Zr$_{5}$Ru$_{6}$Al in Immm
functional: DFT (r2SCAN)
spectral position of the reflectivity minimum: 500 nm
reflectivity at the dip: 48 %

Cs$_{2}$GeF$_{4}$ in P2$_{1}$/m
functional: r²SCAN + spin-orbit coupling
spin-orbit-induced spin splitting in the valence band: 0.00 meV
spin-splitting parameter α of the valence band: 0.00 eV Å
conduction band spin-splitting energy: 0.00 meV
CB spin-splitting coefficient α: 0.00 eV Å

CH6CdCl3N3 in Pnma
functional: r²SCAN+rVV10
average Bader volume per Cd atom: 15.6 Å³
average Bader volume per C atom: 4.5 Å³
average Bader volume per N atom: 18.2 Å³
average Bader volume per H atom: 3.2 Å³
average Bader volume per Cl atom: 32.2 Å³

AgIn$_{4}$AlTe$_{8}$ in P$\bar{4}$2m
functional: hybrid DFT (HSE06)
calculated E$_{gap}$: 1.21 eV

Cu$_{2}$OF$_{2}$ in Fddd
functional: r²SCAN shifted to the HSE06 gap
long-wavelength index of refraction: 1.69
ion-clamped dielectric constant: 2.87
n(589 nm): 1.74
birefringence Δn at long wavelengths: 0.162
589 nm birefringence: 0.184
Abbe coefficient: 20

Na2MnSc2S6 in C2/m
functional: DFT (r2SCAN)
hole effective density of states (Nv) at 300 K: 2.4e+19 cm^-3
separation of the two highest valence bands in the VBM spin channel: 0.00 eV
depth of the opposite-spin valence-band top below the VBM: 0.07 eV

Sr$_{5}$In$_{5}$Si in P$\bar{6}$m2
functional: DFT (r2SCAN)
average Bader volume per Sr atom: 23.6 Å³
average Bader volume per In atom: 34.3 Å³
average Bader volume per Si atom: 61.4 Å³

BaGaIrO$_{6}$ in P312
functional: DFT (r2SCAN)
absolute local spin moment on Ir including SOC: 0.60 Bohr magnetons

β-LaNiSb$_{3}$
functional: DFT (r2SCAN)
worst-axis ρ$_{0λ}$: 349 ×10⁻¹⁶ Ω m²

Zr$_{2}$Mo$_{3}$Si$_{4}$ in P2$_{1}$/c
functional: DFT (r2SCAN)
V/N: 15.6 Å3/atom

PbLaFe$_{2}$O$_{6}$ in Imm2
functional: r²SCAN+U
Pb-6s N(E$_{F}$) per eV per Pb atom: 0.005
Pb-6p N(E$_{F}$) per eV per Pb atom: 0.001
La-5d N(E$_{F}$) per eV per La atom: 0.005
La-4f N(E$_{F}$) per eV per La atom: 0.004
Fe-3d N(E$_{F}$) per eV per Fe atom: 0.12
O-2p N(E$_{F}$) per eV per O atom: 0.13

Sr$_{2}$Ir$_{7}$In$_{12}$ in P$\bar{6}$
functional: DFT (r2SCAN)
average Bader volume per Sr atom: 19.2 Å³
average Bader volume per Ir atom: 25.9 Å³
average Bader volume per In atom: 18.6 Å³

MnCo$_{2}$CuN in P4/mmm
functional: DFT (r2SCAN)
size of the Co NMR quadrupolar coupling C$_{Q}$: 51.1 MHz
highest nuclear quadrupole resonance frequency of cobalt: 10.4 MHz
electric field gradient V$_{zz}$ at Cu: 0.22 ×10²¹ V/m²
η of the EFG at Cu: 0.00
size of the Cu NMR quadrupolar coupling C$_{Q}$: 1.16 MHz
highest nuclear quadrupole resonance frequency of copper: 0.579 MHz

Ba6O5F in C2/m
functional: DFT (r2SCAN)
CIE L*: 20
CIELAB red-green coordinate a*: -4
CIE 1976 b* coordinate: -17
colour coordinate C* (CIELAB): 17

HgFe2Br8 in C2/m
functional: r²SCAN+U+rVV10
hole effective mass along the a axis: 2.5 m₀
b-axis hole effective mass: 3.0 m₀
out-of-plane hole effective mass (⊥ ab): 6.4 m₀

CaPt$_{2}$Sn in P6$_{3}$/mmc
functional: DFT (r2SCAN)
unscreened free-carrier plasma energy ħω_p: 5.64 eV
lowest bare plasma energy over all polarisations: 4.39 eV
lowest plasmon energy ħω_pl: 12.60 eV
−Re(ε)/Im(ε) at a wavelength of 633 nm: 0.43
total solar absorptance of an opaque surface: 36 %
VLT (10 nm film): 35 %

CuGa$_{2}$Se$_{4}$ in P$\bar{4}$2m
functional: DFT (r2SCAN)
ω$_{p}$: 2.61 eV
rms Fermi velocity ⟨v_F²⟩^(1/2): 3.24 ×10⁵ m/s
figure of merit ρ$_{0λ}$: 24.4 ×10⁻¹⁶ Ω m²
minimum plasma energy ħω_p: 1.76 eV
highest plasma frequency ω$_{p}$ in any direction: 2.94 eV
resistivity scaling figure of merit ρλ for the best axis: 20.2 ×10⁻¹⁶ Ω m²

ordered Na$_{0.5}$Li$_{0.5}$CrN$_{2}$ in I$\bar{4}$
functional: DFT (r2SCAN)
V/N: 12.1 Å3/atom

La$_{2}$Cu$_{2}$AsO$_{2}$Se in P4mm
functional: DFT (r2SCAN)
shortest La–O bond length: 2.36 Å
shortest Cu–As bond length: 2.43 Å
shortest Cu–Se bond length: 2.56 Å

Sc$_{2}$GeP in Cmcm
functional: DFT (r2SCAN)
average partial charge on scandium by Bader partitioning: 1.60 e
average partial charge on germanium by Bader partitioning: -1.36 e
average partial charge on phosphorus by Bader partitioning: -1.84 e

Ta$_{3}$Mo$_{8}$ in C2/m
functional: DFT (r2SCAN)
DOS(E$_{F}$) (with SOC): 0.46 per eV per atom

ordered ScSe$_{0.5}$S$_{0.5}$ in P6$_{3}$/mmc
functional: DFT (r2SCAN)
reflectivity for light of wavelength 450 nm: 33 %
reflectivity for light of wavelength 550 nm: 54 %
reflectivity for light of wavelength 633 nm: 60 %
reflectivity for light of wavelength 650 nm: 61 %

Fr$_{2}$KAt$_{3}$ in P$\bar{3}$m1
functional: r²SCAN+rVV10
energy separation ΔE to the next valence band: 0.00 eV

cubic double perovskite Sr$_{2}$YIrO$_{6}$
functional: DFT (r2SCAN)
V/N: 14.0 Å3/atom